Computed values

Task: estimate the HSE06 hybrid DFT result for Al$_4$PN$_2$Sb (space group #115).
Answer: lowest optical phonon frequency at Γ (imaginary shown as negative) 80.49 1/cm

Task: estimate the BLYP result for CaCu$_2$Sn$_2$ (space group #12).
Answer: density of states within about 0.2 eV of the Fermi energy 0.418 states/eV per atom